1. bare α-Al2O3(0001), ordered monolayer of the sulfonic acid C6H6O3S (R-SO3H → RSO3* + H*, R = phenyl, H* on a surface anion): optB88-vdW on rev-vdW-DF2 geometries (remark: not checked against measurements; a small difference, which magnifies errors; at one density or more, includes a rearrangement of the surface) reaction energy per added molecule (on going from 3.41 to 5.11 per nm², negative if favourable) -2.3 eV
2. interstitial H in amorphous Ga-Zn oxide (Ga:Zn = 5:1), mean over sites: DD-PBE0 (remark: a learned potential made the glass; not checked against measurements; some of its traps are shallow in r2SCAN, and may ionise in a larger cell) transition level below conduction band (+1/-1) 0.34 eV, transition level below conduction band (+1/-1, after any downhill hop at each charge) 0.35 eV
3. quartz (O2Si) [P3221], Ag_Si, lowest-energy configuration for each charge state: DD-r2SCAN (remark: depends on the cell's size; not checked against measurements) pressure coefficient of the transition level's height above the valence band (-1/-2) -71 meV/GPa, pressure coefficient of the transition level's depth below the conduction band (-1/-2) 200 meV/GPa
4. gaseous SnF4(py)⁺, doublet, in loosely held pieces, cation of: tetrafluoro(pyridine)tin: ωB97X-D3(BJ) zero-point energy 2.632 eV
5. single Ir adatom on Ir(111) with 25% of the surface-layer atoms replaced by Ag: r2SCAN+rVV10 (remark: the added element's arrangement is assumed) distance to the nearest Ir atom (at its lowest site) 2.43 Å, height above the clean surface's outermost atom (at its lowest site) 1.29 Å, Bader charge (at its lowest site) -0.15 e, magnitude of its Hirshfeld spin moment (at its lowest site) 0.51 μB
6. ferroelectric orthorhombic O2Zr, Au_i: hybrid DFT (HSE06) (remark: a lower state may be missing; spin-orbit coupling matters here, and is left out; the carriers may be the host's own; less sure for a partly filled d or f shell; the host's gap may be too narrow; the guest may have taken a host atom's site; this method missed its lab check) transition level above valence band (+1/-1) 3.41 eV, transition level below conduction band (+1/-1) 2.12 eV
7. one Ni atom on free-standing monolayer 1T-ZrS2 with one S vacancy in the upper face: r2SCAN+rVV10 (remark: this method missed its lab check) binding energy (at its deepest site, against the free atom, positive if bound) 4.78 eV, energy relative to the free atom (at the transition state for passing through) -2.69 eV, energy relative to bulk Ni (at its deepest site) 0.07 eV, energy relative to bulk Ni (at the transition state for passing through) 2.16 eV, energy relative to an adatom on the pristine sheet (at its deepest site) -0.28 eV, energy relative to an adatom on the pristine sheet (at the transition state for passing through) 1.81 eV
8. gas-phase dissociative ionization e⁻ + Ir(allyl)2 → Ir(allyl)⁺ + allyl + 2 e⁻: B2GP-PLYP-D3(BJ)//ωB97X-D3(BJ) (remark: not checked against measurements) thermochemical threshold energy at 0 K 10.69 eV